Calculated properties

| crystal | symmetry | case | functional | remark | substitution energy [eV] |
|---|---|---|---|---|---|
| Cs2ScCl5 | P4/mmm | sulfur dopant on a chlorine site (6-fold site), on 1 of 20 sublattice sites | PET-OMat-S (machine-learned potential) | - | 2.71 |
| Ta3Ir5 | Cmmm | silver dopant on an iridium site (site 1 of 3), on 1 of 20 sublattice sites | HSE | - | 2.26 |
| Sn2Ge3 | C2/m | Si substituting for Ge (site 2 of 3), 1 in 18 | r²SCAN | - | 0.20 |
| Ta3NbMo4 | P4/mmm | Zr substituting for Ta (site 3 of 3), 1 in 12 | GGA-PBEsol | - | 0.56 |
| TiFeO4 | I-4m2 | Co substituting for Fe, 1 in 5 | r²SCAN+rVV10 | - | 1.14 |
| PtCu3Zn4 | Pmma | gallium dopant on a zinc site (site 2 of 2), on 1 of 16 sublattice sites | r²SCAN | - | -0.02 |
| SnSe | I4/m | copper dopant on a tin site, on 1 of 12 sublattice sites | LDA | doubtful: it includes the strain energy of another functional's geometry | 1.09 |
| ZrTi2MoN2 | P2/m | carbon dopant on a nitrogen site (next to 4 Ti and 2 Zr), on 1 of 8 sublattice sites | r²SCAN | - | 2.09 |
| Mg4Au3Ga | P4/mmm | silicon dopant on a gallium site, on 1 of 4 sublattice sites | GGA-PBEsol | doubtful | 0.68 |
| Sr2TlSbO6 | R-3 | Al substituting for Tl, 1 in 4 | HSE | - | -5.98 |
| TaPd | P4/nmm | aluminum dopant on a palladium site, on 1 of 16 sublattice sites | MACE-MPA-0 (machine-learned potential) | - | 0.28 |
| Ag2Cu | P3m1 | lithium dopant on a silver site (site 6 of 6), on 1 of 24 sublattice sites | GAM | doubtful: it includes the strain energy of another functional's geometry | 0.01 |
| Sr2Pd4ZnP3 | C222 | gold dopant on a palladium site (site 1 of 3), on 1 of 12 sublattice sites | r²SCAN+SOC | doubtful: it includes the strain energy of another functional's geometry | 0.72 |
| D022 VAl3 | - | cadmium dopant on a vanadium site, on 1 of 9 sublattice sites | r²SCAN+D3(BJ)-ATM | - | 3.28 |
| Ba2ScRuO6 | Fm-3m | rubidium dopant on a barium site, on 1 of 6 sublattice sites | optPBE-vdW | not the ground state; doubtful: it includes the strain energy of another functional's geometry | 3.79 |
| Bi4Ta2O11 | P-1 | sulfur dopant on an oxygen site (site 4 of 11), on 1 of 22 sublattice sites | GGA-PBEsol | - | 2.69 |
| L12 TaIr3 | Pm-3m | Fe substituting for Ir, 1 in 24 | vdW-DF-cx | doubtful: it includes the strain energy of another functional's geometry | 0.87 |
| cubic BaSnO3 | Pm-3m | B substituting for Sn, 1 in 8 | r²SCAN+rVV10 | - | 2.44 |
| Tl2ReCl6 | Fm-3m | cadmium dopant on a thallium site, on 1 of 8 sublattice sites | GGA-PBEsol | not the ground state; doubtful: the cell's symmetry or starting geometry may have kept it from a lower structure | 1.61 |
| La8RuIrPt2 | P2/m | gallium dopant on a platinum site, on 1 of 8 sublattice sites | HSE | - | 2.28 |
| InGaAl4As6 | Pm | zinc dopant on an aluminum site (site 2 of 4), on 1 of 16 sublattice sites | PET-MAD-S 1.6 (machine-learned potential) | - | 0.79 |
| Nb3GaC2 | P63/mmc | zirconium dopant on a niobium site (3-fold site), on 1 of 24 sublattice sites | HSE | - | -0.28 |
| Cu2HfS2Se | P-1 | arsenic dopant on a selenium site, on 1 of 4 sublattice sites | PET-OMAD-S (machine-learned potential) | - | 1.09 |
| Cr4Fe5 | I4/mmm | vanadium dopant on a chromium site, on 1 of 12 sublattice sites | SOGGA11 | doubtful: it includes the strain energy of another functional's geometry | -0.79 |